| compound | symmetry | method | result |
|---|---|---|---|
| ZrTe | P-6m2 | r²SCAN+rVV10 | plasmonic figure of merit −ε′/ε″ at 555 nm 0.00; reflectivity R(λ = 555 nm) 44 %; luminous transmittance in daylight (10 nm film) 31 %; 555 nm reflectivity contrast between light polarizations 4 points |
| BaCdBi2 | I4/mmm | r²SCAN+rVV10 | plasmonic figure of merit −ε′/ε″ at 555 nm 0.00; reflectivity R(λ = 555 nm) 41 %; luminous transmittance in daylight (10 nm film) 31 %; 555 nm reflectivity contrast between light polarizations 8 points; principal plasma energy ratio ħω_p,mid/ħω_p,max 1 |
| cubic SrGa | Pm-3m, no. 221 | r²SCAN | plasmonic figure of merit −ε′/ε″ at 555 nm 0.35; reflectivity R(λ = 555 nm) 53 %; luminous transmittance in daylight (10 nm film) 34 %; 555 nm reflectivity contrast between light polarizations 0 points |